Calculated properties

r²SCAN predicts that amorphous Fe0.78P0.12B0.1 (remark: a learned potential made the glass) has a Young's modulus of 148.963 GPa.
r2SCAN + SOC predicts that intermetallic TaNi14Ga [#123] has a local orbital moment on Ta for spin quantisation along the a axis of -0.004 μ_B.
r2SCAN+rVV10 gives Tl2PbPuCl8 [P2/m] a computed energy gap including spin-orbit interaction of 0.47 eV.
r2SCAN with HSE06 band edges gives a Mo_Nb center in Nb2O5 (niobia) [#1] (1a (0.71, 0.47, 0.0)) (remark: further charges may be stable) an E_c − ε(0/+) of 0.46 eV.
r2SCAN+rVV10 gives the barium strontium antimonide Ba3Sr2Sb3 [#193] a shortest Ba–Sb bond length of 3.41 angstrom and a shortest Sr–Sb bond length of 3.57 angstrom.
r²SCAN predicts that GaAg2BSe4 [#82] has a u_rms of Ag along c at 298 K of 0.172 angstrom, a square root of the mean-square displacement (MSD) of Ag along an axis normal to c at 298 K of 0.172 angstrom, a u_rms of Ga along c at 298 K of 0.106 angstrom, a square root of the mean-square displacement (MSD) of Ga along an axis normal to c at 298 K of 0.108 angstrom, a u_rms of B along c at 298 K of 0.103 angstrom and a square root of the mean-square displacement (MSD) of B along an axis normal to c at 298 K of 0.101 angstrom.
r2SCAN + SOC gives the manganese iron cobalt silicide Mn4FeCo10Si5 [#166] a magnetic anisotropy constant K of -0.0009 MJ/m³ and a magnetocrystalline anisotropy (MCA) of -0.0001 meV per magnetic atom.
r2SCAN with HSE06 band edges gives a Cl_O center in Sr2Ge3O8 [#12] (most favourable growth environment for this defect, position 4i, (x, y, z) = (0.4, 0, 0.53)) (remark: further charges may be stable) a formation energy ΔE_f with the Fermi level at the center of the bandgap of 0.73 eV.